When γ-InSe (R3m) with 6.25 % of the In atoms substituted by Cd, i.e. 1.1×10²¹ Cd per cm³ (bulk layered host, neutral dopants in periodic supercell geometry at the site neighboring 3 Se and 1 In (bottom half of the layer in z), lattice held at undoped r2SCAN+rVV10 values, site sym. 3m, w/o SOC) is calculated with r²SCAN on r²SCAN+rVV10 geometries (remark: not checked against measurements; another form is close in energy, and other methods may prefer it), the Cd share of the CB edge is 1.0 % and the conduction-band-edge spin splitting ΔEc (minority − majority) is 0.006 eV.